Computed values

compound & space group & method & result \\
\hline
trigonal Zn₂CaRb₃F₉ & P3̄m1, #164 & HSE06 & calculated least direct gap 7.35 eV; calculated band gap with spin-orbit coupling 7.34 eV \\
triclinic IrAuAc₂O₈ & P1̄, #2 & HSE06 & calculated least direct gap 1.13 eV \\
triclinic CoCuP₂O₇ & P1, #1 & HSE06 & calculated least direct gap 3.12 eV \\
Gd2(BO3)F3 & P21/c & HSE06 & calculated least direct gap 7.39 eV \\